Computed values

r2SCAN+rVV10 gives a single Na adatom on monolayer WSe2 (remark: this method missed its lab check on metal adatoms) an E<sub>ad</sub>, free-atom reference (negative for exothermic adsorption) of -0.768 eV.
RPBE predicts that a single manganese adatom on copper (111) subjected to 1.5% in-plane biaxial compression (remark: the same calculation in r2SCAN+rVV10 missed its lab check on metal adatoms) has an E<sub>ad</sub>, free-atom reference (negative for exothermic adsorption) of -1.970 eV.
PBEsol gives a lone Y ad-atom on Al(100) (remark: the same calculation in r2SCAN+rVV10 missed its lab check on metal adatoms) an E<sub>ad</sub>, free-atom reference (negative for exothermic adsorption) of -4.263 eV.
PBEsol gives a lone Al ad-atom on Rh(110) (remark: the same calculation in r2SCAN+rVV10 missed its lab check on metal adatoms) an E<sub>ad</sub>, free-atom reference (negative for exothermic adsorption) of -5.593 eV.
r2SCAN+rVV10 gives a single Pd adatom on 4H-SiC(0001), with one H on each top Si atom (remark: this method missed its lab check on metal adatoms) an E<sub>ad</sub>, free-atom reference (negative for exothermic adsorption) of -2.728 eV.
r2SCAN+rVV10 predicts that a single Zn adatom on one-layer MoSe<sub>2</sub> (remark: this method missed its lab check on metal adatoms) has an E<sub>ad</sub>, free-atom reference (negative for exothermic adsorption) of -0.201 eV.
HSE06+D3(BJ)//r2SCAN+rVV10 gives a single vanadium adatom on a bare MgO(100) surface (remark: the same calculation in r2SCAN+rVV10 missed its lab check on metal adatoms; functionals disagree on its spin) an E<sub>ad</sub>, free-atom reference (negative for exothermic adsorption) of -1.318 eV.
r2SCAN+rVV10 predicts that H_1 on clean RuO<sub>2</sub>(110) (remark: not checked against measurements; the slab's magnetism may be an artefact) has an E<sub>ad</sub>, free-atom reference (negative for exothermic adsorption) of -3.511 eV.
RPBE predicts that a single adsorbed nickel atom on (111)-oriented gold strained 3% in biaxial tension (remark: the same calculation in r2SCAN+rVV10 missed its lab check on metal adatoms; functionals disagree on its spin) has an E<sub>ad</sub>, free-atom reference (negative for exothermic adsorption) of -2.678 eV.
HSE06+D3(BJ)//r2SCAN+rVV10 gives Na_1 on clean InP(110) (remark: the same calculation in r2SCAN+rVV10 missed its lab check on metal adatoms) an E<sub>ad</sub>, free-atom reference (negative for exothermic adsorption) of -1.752 eV.
HSE06+D3(BJ)//r2SCAN+rVV10 gives a single Zn adatom on bare wurtzite ZnO(10-10) (remark: the same calculation in r2SCAN+rVV10 missed its lab check on metal adatoms) an E<sub>ad</sub>, free-atom reference (negative for exothermic adsorption) of -0.927 eV.
rev-vdW-DF2 gives S_1 on clean ZrN(100) (remark: not checked against measurements; the program warned about an electronic state) an E<sub>ad</sub>, free-atom reference (negative for exothermic adsorption) of -4.793 eV.